Computed values

Task: estimate the SevenNet-l3i5 (machine-learned potential) result for a (100) slab of monoclinic Ag2BaSiSe2Te2 (C2, no. 5) (11.0 Å slab).
Answer: γ_surf 0.13 J/m^2

Task: estimate the DFT (LDA) result for a (010) slab of orthorhombic cesium rubidium bromide (CsRb4Br5) (Immm, no. 71) (10.4 Å slab) (remark: doubtful: it includes the strain energy of another functional's geometry).
Answer: γ_surf 0.15 J/m^2

Q: What does r2SCAN+D3(BJ)-ATM give for a (100) slab of orthorhombic magnesium cadmium zinc sulfide (Mg2Cd2ZnS5) (Imm2, no. 44) (8.0 Å slab)?
A: The γ_surf is 0.65 J/m^2.

Q: What does PET-OMat-S (machine-learned potential) give for a (100) slab of tetragonal yttrium ruthenium germanide (YRu2Ge2) (I4/mmm, no. 139) (8.4 Å slab)?
A: The γ_surf is 1.84 J/m^2.

Q: What does DFT-r2SCAN give for a (11-20) slab of rhombohedral intermetallic MgYAu4Zn2 (R-3m, no. 166) (9.0 Å slab)?
A: The γ_surf is 1.06 J/m^2.

Q: What does MACE-MPA-0 (machine-learned potential) give for a (100) slab of orthorhombic intermetallic CrRu3 (Pmmn, no. 59) (8.4 Å slab)?
A: The γ_surf is 2.33 J/m^2.

Task: estimate the DFT-r2SCAN result for a (100) slab of tetragonal copper zirconium phosphide (CuZrP2) (P4/nmm, no. 129) (5.3 Å slab).
Answer: γ_surf 1.51 J/m^2

Q: What does MACE-MPA-0 (machine-learned potential) give for a (100) slab of orthorhombic BeSiN2 (10.0 Å slab)?
A: The γ_surf is 2.48 J/m^2.

Q: What does r2SCAN+SOC give for a (11-20) slab of trigonal MoWSi2C4 (P3m1, no. 156) (7.7 Å slab) (remark: doubtful: it includes the strain energy of another functional's geometry)?
A: The γ_surf is 2.12 J/m^2.

Task: estimate the SevenNet-0 (machine-learned potential) result for a (111) slab of cubic intermetallic ZrCd3 (Pm-3m, no. 221) (15.0 Å slab).
Answer: γ_surf 0.79 J/m^2

Q: What does DFT-r2SCAN give for a (10-10) slab of hexagonal calcium copper indium silicide (Ca3CuIn3Si2) (P-62m, no. 189) (12.5 Å slab)?
A: The γ_surf is 0.90 J/m^2.

Task: estimate the DFT-r2SCAN result for a (010) slab of orthorhombic intermetallic Sc6Au5Ga (Cmmm, no. 65) (14.3 Å slab).
Answer: γ_surf 1.17 J/m^2

Q: What does DFT-HSE06 give for the (10-10) surface of Au3Bi5Sb (P31m) (11.7 Å film) (remark: doubtful: it includes the strain energy of another functional's geometry)?
A: The γ_surf is 0.41 J/m^2.

Q: What does DFT-PBEsol give for a (10-10) slab of rhombohedral intermetallic Pd2NiAu (R-3m, no. 166) (4.8 Å slab)?
A: The γ_surf is 1.70 J/m^2.

Q: What does DFT-PBEsol give for a (10-10) slab of hexagonal intermetallic Ca2Mg3Zn (P6_3/mmc, no. 194) (10.6 Å slab)?
A: The γ_surf is 0.75 J/m^2.

Q: What does HISS give for a (010) slab of monoclinic copper manganese bismuth selenide (CuMnBiSe3) (P2_1/m, no. 11) (5.9 Å slab) (remark: not the ground state; doubtful: it includes the strain energy of another functional's geometry)?
A: The γ_surf is 0.64 J/m^2.